Calculated properties

Compound & System & Theory & Remark & Trap energy E$_T$ − E$_V$ for the +1/0 transition, with respect to the a-La$_2$O$_3$ valence band [eV] \\
\hline
interstitial hydrogen near the interface between amorphous La$_2$O$_3$ and the underlying amorphous SiO$_2$ & 1.6 Å from interface 2 in a-La$_2$O$_3$, coordinated by 1 La and 1 O in the +1 charge state and by 4 La in the -1 charge state & r²SCAN & one site in one model; one charge is only metastable; the H stays a proton, with its electrons on the stack's own atoms; the same calculation in HSE06 missed its lab check & 3.77 \\